First-principles data

Ru atom inserted into amorphous GeO2, q = 0, average of the lowest-energy sites of the cells by HSE06 on r2SCAN geometries (remark: not checked against measurements; a learned potential made the glass) → solution energy (against a free Ru atom) -2.78 eV
HfC (Fm-3m), Ni on C's site, rich limits set by the pure elements or spontaneous vacancies, ignoring other compounds by PBEsol on r2SCAN geometries (remark: not checked against measurements) → solution energy (Hf-rich, Ni from bulk Ni) 2.11 eV, solution energy (C-rich, Ni from bulk Ni) 3.32 eV
cubic tantalum carbide (Fm-3m), Br at a vacancy trap on the Ta sublattice, V_Ta-trapped Br, 5 Ta/9 C coordination, host C relaxed away from lattice sites, V_Ta formation counted, referenced to Br2(g) and pure Ta by DFT (r2SCAN) (remark: not checked against measurements) → solution energy (without zero-point energy) 8.94 eV, solution energy (with zero-point energy) 8.98 eV
cubic purple plague (Fm-3m), Ar at a vacancy trap on the Au sublattice, 8-fold Al-coordinated Ar, E_f(V_Au) included, relative to Ar(g) and removed Au in its elemental phase by r2SCAN+rVV10 on rescaled r2SCAN geometries (remark: not checked against measurements) → solution energy (without zero-point energy) 6.94 eV, solution energy (with zero-point energy from r2SCAN) 6.96 eV
Mo atom inserted into amorphous Y2Si2O7, in charge state +1, E_F = (E_VBM + E_CBM)/2, averaged over the most favourable site per cell by DFT (r2SCAN) (remark: not checked against measurements; a learned potential made the glass) → solution energy (against bulk Mo) 2.87 eV, solution energy (against a free Mo atom) -2.75 eV
OsAl (Pm-3m), K on Al's site, rich limits set by the pure elements or spontaneous vacancies, ignoring other compounds by PBEsol on r2SCAN geometries (remark: not checked against measurements) → solution energy (Os-rich, K from bulk K) 7.55 eV, solution energy (Al-rich, K from bulk K) 8.25 eV
cubic hafnium nitride (Fm-3m), Pd_i by DFT (r2SCAN) (remark: not checked against measurements; it pushes an atom of N off its site) → solution energy (against bulk Pd) 8.63 eV
orthorhombic molybdenum mononitride (Pnma), Ir_N by DFT (r2SCAN) (remark: not checked against measurements; the perfect host can distort, which makes this less sure) → solution energy (against bulk Ir and N2) 6.71 eV
an extra Ga atom in amorphous Cu50Ta50, relaxed from the largest voids, mean over sites by RPBE on r2SCAN geometries (remark: not checked against measurements; a learned potential made the glass) → solution energy (against bulk Ga) 0.00 eV, solution energy at the easiest hop's saddle (against bulk Ga) 0.79 eV
Ti atom inserted into amorphous Al3O3N, in charge state +4, E_F = (E_VBM + E_CBM)/2, averaged over the most favourable site per cell by DD-PBE0 on r2SCAN geometries (remark: not checked against measurements; a learned potential made the glass) → solution energy (against a free Ti atom) -5.11 eV
orthorhombic dinickel silicide (Pnma), Pt_i by RPBE on r2SCAN geometries (remark: not checked against measurements; it pushes an atom of Ni off its site) → solution energy (against bulk Pt) 2.64 eV
trigonal divanadium nitride (P-31m), Si_N, lowest-energy inequivalent site, rich limits bounded by the elemental phases or spontaneous vacancy formation, competing compounds not considered by RPBE on r2SCAN geometries (remark: not checked against measurements) → solution energy (V-rich, Si from bulk Si) 2.24 eV, solution energy (N-rich, Si from bulk Si) 4.78 eV
tetragonal Ta4N5 (I4/m), F_i, most stable position, F coordination: 6 N + 3 Ta, F source: F2(g) by r2SCAN+rVV10 on rescaled r2SCAN geometries (remark: not checked against measurements) → solution energy (without zero-point energy) -0.13 eV, solution energy (with zero-point energy from r2SCAN) -0.09 eV
TiSi2 (Cmcm), W on Ti's site, rich limits set by the pure elements or spontaneous vacancies, ignoring other compounds by PBEsol on r2SCAN geometries (remark: not checked against measurements) → solution energy (Ti-rich, W from bulk W) 1.83 eV, solution energy (Si-rich, W from bulk W) -0.19 eV
an extra In atom in amorphous HfO2, charge 0, mean over cells' lowest sites by DFT (r2SCAN) (remark: not checked against measurements; a learned potential made the glass; charge or spin leaves the guest in some cells) → solution energy (against bulk In) 2.51 eV, solution energy (against a free In atom) 0.11 eV
MoP (P-6m2), interstitial O, most stable site, O next to 3 Mo and 6 P, O taken from H2O with release of H2 by r2SCAN+rVV10 on rescaled r2SCAN geometries (remark: not checked against measurements) → solution energy (without zero-point energy) 2.63 eV, solution energy (with zero-point energy from r2SCAN) 2.42 eV
hexagonal tantalum nitride (P-62m), I_i, most stable site, I takes a site of N and pushes that atom out, I next to 5 Ta and 5 N, host Ta/N displaced off the lattice sites, I taken from HI with release of H2 by DFT (r2SCAN) (remark: not checked against measurements; the small cell strains the interstitial, raising its energy) → solution energy (without zero-point energy) 12.91 eV, solution energy (with zero-point energy) 12.95 eV
Cu atom inserted into amorphous Ta2N, geometry-optimized from the largest cavities, site average by PBEsol on r2SCAN geometries (remark: not checked against measurements; a learned potential made the glass; an estimate, as the glass settled further at some sites) → solution energy (against bulk Cu) 0.11 eV
hexagonal niobium disilicide (P6222), Bi_Si by PBEsol on r2SCAN geometries (remark: not checked against measurements) → solution energy (against bulk Bi and bulk Si) 2.90 eV
tetragonal Ti2CN (I41/amd), Fe_i, ordered alloy by RPBE on r2SCAN geometries (remark: not checked against measurements) → solution energy (against bulk Fe) 5.81 eV
Ni atom inserted into amorphous WO3, in charge state +3, E_F = (E_VBM + E_CBM)/2, averaged over the most favourable site per cell by r2SCAN+rVV10 on r2SCAN geometries (remark: not checked against measurements; a learned potential made the glass; charge or spin leaves the guest in some cells; the glass settled further in some cells) → solution energy (against bulk Ni) -1.93 eV, solution energy (against a free Ni atom) -6.78 eV